Calculated properties

CsKH2Cl4 (I422); DFT (LDA); CBM effective mass 0.43 m_0
BaYSe$_{2}$F (P4/mmm); DFT (PBEsol); CBM effective mass 0.31 m_0
thallium magnesium fluoride (Tl$_{2}$MgF$_{4}$) (I4/mmm); DFT (r2SCAN); CBM effective mass 0.43 m_0
Au$_{2}$SiS$_{3}$ (Cc); hybrid DFT (HSE06); CBM effective mass 0.44 m_0
CsPtO6I (P312); mTASK; CBM effective mass 1.63 m_0
radium calcium selenide (RaCaSe$_{2}$) (R$\bar{3}$m); SOGGA; CBM effective mass 0.39 m_0
CaAl2Se3S (Ccc2); DFT (LDA); CBM effective mass 0.22 m_0
yttrium aluminum tungsten oxide (YAlWO$_{6}$) (P312); DFT (PBEsol); CBM effective mass 1.11 m_0
CdZn4Se3Te2 (Imm2); MVS; CBM effective mass 0.18 m_0
ordered Mg$_{0.4}$Cd$_{0.2}$Zn$_{0.4}$Se (Imm2); DFT (r2SCAN); CBM effective mass 0.16 m_0
ordered Hg$_{0.2}$Zn$_{0.8}$Se$_{0.8}$Te$_{0.2}$ (Imm2); DFT (r2SCAN); CBM effective mass 0.09 m_0
potassium lithium fluoride (KLi$_{2}$F$_{3}$) (Immm); AM05; CBM effective mass 0.65 m_0
HgAlSeBr (Cm); DFT (PBEsol); CBM effective mass 0.22 m_0
MgCd2Zn2O5 (R3m); AM05; CBM effective mass 0.11 m_0
ordered Mg$_{1.5}$Zn$_{0.5}$SiO$_{4}$ (R$\bar{3}$m); DFT (PBEsol); CBM effective mass 0.36 m_0
ordered In$_{0.25}$Ga$_{0.25}$Al$_{0.5}$Sb (Pmm2); rev-vdW-DF2 (remark: doubtful); CBM effective mass 0.12 m_0